Simulation summary

compound, symmetry, case, theory, remark, ΔE for the lowest-energy site swap of two unlike atoms [eV]
monoclinic In1 O9 V3, "C2/c, monoclinic", -, r²SCAN, -, 2.57
orthorhombic Cd2 In1 Li1 S4, "Pmn2_1, orthorhombic", elements: metals, r²SCAN, -, 0.26
SrBi2, P21/m, -, r2SCAN+rVV10, -, 1.79
cubic B6 Co21 Hf2, "Fm-3m, cubic", -, r²SCAN, -, 0.34
NaPt4S8, R-3m, -, r2SCAN+rVV10, -, -0.80
SmAuCd, P-62m, -, r²SCAN, -, 0.48
tetragonal B2 Ba1 Rh2, "I4/mmm, tetragonal", -, r²SCAN, -, 3.96
ullmannite NiSbS, -, -, r²SCAN, another defect is cheaper, 3.66
A15 Nb3Si, -, -, r²SCAN, -, 0.97
monoclinic As3 Sr2 Zn2, "C2/m, monoclinic", -, r²SCAN, another defect is cheaper, 2.49
rhombohedral In1 Sb1 Te3, "R3m, rhombohedral", -, r2SCAN+rVV10, -, -0.09
rhombohedral Al3 Sc4 Zn1, "R-3m, rhombohedral", -, r²SCAN, -, -0.02
tetragonal Ag1 As1 Cu2 Te4, "I-42m, tetragonal", -, r2SCAN+rVV10, -, 0.16
rhombohedral K1 Se2 Sm1, "R-3m, rhombohedral", -, r2SCAN+rVV10, -, 2.09
orthorhombic Ga1 Gd1, "Cmcm, orthorhombic", -, r²SCAN, -, 2.81
hexagonal Al3 Co1 Lu2, "P6_3/mmc, hexagonal", -, r²SCAN, -, 0.39
tetragonal Ag1 Cu1 Sn1 Te4 Zn1, "I-4, tetragonal", elements: metals, r²SCAN, -, -0.03
VCoGe, Pnma, -, r²SCAN, -, 1.83
rhombohedral Au4 Ca3, "R-3, rhombohedral", -, r²SCAN, -, 1.25
cubic Cr3 Si1, "Pm-3n, cubic", elements: metals, GGA-PBEsol, -, 2.59
orthorhombic Cu1 Hg2 In1 S4, "Pmn2_1, orthorhombic", -, r²SCAN, -, 0.18
orthorhombic Ba1 Bi3 Ca1, "Pnna, orthorhombic", -, r2SCAN+rVV10, -, 0.39
AgCuZnGeTe4, I-4, elements: metals, r²SCAN, -, 0.13
tetragonal N2 Ti1 Zn1, "I-42d, tetragonal", elements: metals, r²SCAN, -, 0.94
orthorhombic Ni3(AsO4)2, -, -, r2SCAN+U, -, 5.29
α-AgGaO2, -, elements: metals, r2SCANh, -, 5.84
Cu2GeTe2Se, Imm2, -, r²SCAN, -, 0.78
rhombohedral Ge1 In1 Te1, "R-3m, rhombohedral", -, r²SCAN, -, 0.45
monoclinic Cu2 Se3 Sn1 Te1 Zn1, "Cm, monoclinic", elements: metals, r²SCAN, -, 0.12
CaRuBi, P4/nmm, elements: metals, r²SCAN, -, 2.57
hexagonal Co1 Ir1, "P-6m2, hexagonal", -, r²SCAN, -, 0.22
BaCaSn, Pnma, -, r²SCAN, -, 0.69